* CH3C(C)C* → CH3CC* + C* on Ru(0001): rev-vdW-DF2 (remark: not checked against measurements) Δ_rE for separately adsorbed species -0.26 eV
* clean W(110), reaction triazole → C2H2N3* + H* (by C-H scission; triazole = 1,2,4-triazole), surface cell area 1.13 nm²: RPBE//r²SCAN+rVV10 (remark: not checked against measurements) reaction energy from the separated reactants to the adsorbed products -1.33 eV